Computed values

With ωB97X-D3(BJ), we obtain for gaseous Mo(OSi(NH2)3)Cl4 a permanent electric dipole moment (μ) of 6.10 D. Calculations on gaseous IrH(EtCp)(OH) with ωB97X-D3(BJ) yield a permanent electric dipole moment (μ) of 3.14 D. Calculations on gaseous Al(nPr)Cl2 (name: dichloro(propyl)aluminium) with ωB97M-V without VV10//ωB97X-D3(BJ) yield a magnitude of the dipole moment of 2.50 D. Calculations on gaseous Rh(allyl) (name: (allyl)rhodium) with ωB97M-V without VV10//ωB97X-D3(BJ) yield a magnitude of the dipole moment of 1.53 D.